AlCdCuTe3 (Cm, No. 8), Cu vacancy, in the growth regime where the defect forms most readily; r2SCAN+rVV10 with HSE06 band edges; defect formation energy with EF halfway between the VBM and CBM -0.18 eV
cesium hexachlorogermanate (Fm-3m, No. 225), Al-for-Ge substitution, in the growth regime where the defect forms most readily; r2SCAN+rVV10 with HSE06 band edges; defect formation energy with EF halfway between the VBM and CBM 0.88 eV
chalcopyrite-type zinc tin antimonide, Eu-for-Zn substitution, in the growth regime where the defect forms most readily; r2SCAN+rVV10 with HSE06 band edges; defect formation energy with EF halfway between the VBM and CBM 1.95 eV
Al2CS (I-42d), S vacancy, in the growth that favours it most; r2SCAN with HSE06 band edges (remark: further charges may be stable); defect formation energy with EF halfway between the VBM and CBM 1.69 eV
zincblende zinc telluride, P-for-Te substitution, in the growth regime where the defect forms most readily; r2SCAN+rVV10 with HSE06 band edges; defect formation energy with EF halfway between the VBM and CBM -0.08 eV
Nb2PS10 (P21212), F on S's site, site 4c at 0.19 0.72 0.07, in the growth that favours it most; r2SCAN+rVV10 with HSE06 band edges (remark: further charges may be stable); defect formation energy with EF halfway between the VBM and CBM 1.39 eV
Al2TeSe2 (I41md), interstitial H, in the growth that favours it most; r2SCAN+rVV10 with HSE06 band edges; defect formation energy with EF halfway between the VBM and CBM 1.49 eV
Ag2BaS3SeSn (P1, No. 1), N-for-Se substitution, in the growth regime where the defect forms most readily; r2SCAN+rVV10 with HSE06 band edges; defect formation energy with EF halfway between the VBM and CBM 3.02 eV
MgCN2 (P63/mmc), Cu on Mg's site, in the growth that favours it most; r2SCAN with HSE06 band edges; defect formation energy with EF halfway between the VBM and CBM 3.38 eV
Mg3P8Si6 (P4332, No. 212), Se-for-P substitution, 24e site at (0.11, 0.14, 0.38), most favorable growth conditions for the defect; r2SCAN with HSE06 band edges; defect formation energy with EF halfway between the VBM and CBM 0.94 eV
AlCu2GaTe4 (I-4, No. 82), N-for-Te substitution, in the growth regime where the defect forms most readily; r2SCAN+rVV10 with HSE06 band edges; defect formation energy with EF halfway between the VBM and CBM 2.88 eV
AlSr2Te5Y (Cmc21, No. 36), Mg-for-Y substitution, in the growth regime where the defect forms most readily; r2SCAN+rVV10 with HSE06 band edges (remark: further charges may be stable); defect formation energy with EF halfway between the VBM and CBM 0.33 eV
Ca2O3Zn (Cmc21, No. 36), H interstitial defect, in the growth regime where the defect forms most readily; r2SCAN with HSE06 band edges; defect formation energy with EF halfway between the VBM and CBM 0.38 eV
As2O6Pb (P-31m, No. 162), interstitial As, in the growth regime where the defect forms most readily; r2SCAN with HSE06 band edges; defect formation energy with EF halfway between the VBM and CBM 4.51 eV
CuInS4Si (I-4, No. 82), F-for-S substitution, in the growth regime where the defect forms most readily; r2SCAN with HSE06 band edges; defect formation energy with EF halfway between the VBM and CBM 1.18 eV
MgHg3Se4 (P-43m), F on Se's site, in the growth that favours it most; r2SCAN+rVV10 with HSE06 band edges; defect formation energy with EF halfway between the VBM and CBM 1.27 eV
aluminum tantalate (C2/m, No. 12), Al antisite on the Ta site, in the growth regime where the defect forms most readily; r2SCAN with HSE06 band edges; defect formation energy with EF halfway between the VBM and CBM 1.95 eV
CCuLiO3 (P21/c, No. 14), O vacancy, 4e site at (0.44, 0.74, 0.62), most favorable growth conditions for the defect; r2SCAN with HSE06 band edges (remark: further charges may be stable); defect formation energy with EF halfway between the VBM and CBM 2.29 eV
AgCuSe4SnZn (I-4, No. 82), H interstitial defect, in the growth regime where the defect forms most readily; r2SCAN+rVV10 with HSE06 band edges; defect formation energy with EF halfway between the VBM and CBM 1.38 eV
AuS2Y (R-3m, No. 166), S vacancy, in the growth regime where the defect forms most readily; r2SCAN+rVV10 with HSE06 band edges; defect formation energy with EF halfway between the VBM and CBM 2.31 eV
BiCu3S3 (P212121), Mg on Cu's site, site 4a at 0.06 0.17 0.6, in the growth that favours it most; r2SCAN with HSE06 band edges; defect formation energy with EF halfway between the VBM and CBM 0.87 eV
O6Sc2W (P42/mnm, No. 136), Ho-for-Sc substitution, in the growth regime where the defect forms most readily; r2SCAN with HSE06 band edges; defect formation energy with EF halfway between the VBM and CBM 0.77 eV
BiInS3 (P21/m, No. 11), S antisite on the Bi site, in the growth regime where the defect forms most readily; r2SCAN+rVV10 with HSE06 band edges; defect formation energy with EF halfway between the VBM and CBM 0.84 eV
HfLiRbS3 (Cmcm, No. 63), H interstitial defect, in the growth regime where the defect forms most readily; r2SCAN with HSE06 band edges; defect formation energy with EF halfway between the VBM and CBM 1.15 eV
tetragonal perovskite lead titanate, Mo interstitial defect, in the growth regime where the defect forms most readily; r2SCAN with HSE06 band edges (remark: further charges may be stable); defect formation energy with EF halfway between the VBM and CBM 3.38 eV
BiS2 (C2/m), Se on S's site, site 4i at 0.46 0 0.05, in the growth that favours it most; r2SCAN+rVV10 with HSE06 band edges (remark: further charges may be stable); defect formation energy with EF halfway between the VBM and CBM 0.01 eV
C12H12CdCl2N2O2 (P-1), Cl vacancy, in equilibrium with the phases into which the crystal would decompose; r2SCAN+rVV10 with HSE06 band edges (remark: further charges may be stable); defect formation energy with EF halfway between the VBM and CBM 0.31 eV
BaSn2O2(OH)2 (P21/m), S on O's site, site 2e at 0.79 0.25 0.71, in equilibrium with the phases into which the crystal would decompose; r2SCAN+rVV10 with HSE06 band edges (remark: further charges may be stable); defect formation energy with EF halfway between the VBM and CBM 0.78 eV
Dy3CuGeSe7 (P63), Dy vacancy, in the growth that favours it most; r2SCAN with HSE06 band edges (remark: further charges may be stable); defect formation energy with EF halfway between the VBM and CBM 1.61 eV
barytocalcite barium calcium carbonate, Ba vacancy, in the growth regime where the defect forms most readily; r2SCAN with HSE06 band edges (remark: further charges may be stable); defect formation energy with EF halfway between the VBM and CBM -0.71 eV
RbS2Y (R-3m, No. 166), N-for-S substitution, in the growth regime where the defect forms most readily; r2SCAN+rVV10 with HSE06 band edges; defect formation energy with EF halfway between the VBM and CBM 1.63 eV
YWN3 (C2/c), C on N's site, site 8f at 0.14 0.5 0.44, in the growth that favours it most; r2SCAN with HSE06 band edges (remark: further charges may be stable); defect formation energy with EF halfway between the VBM and CBM 2.25 eV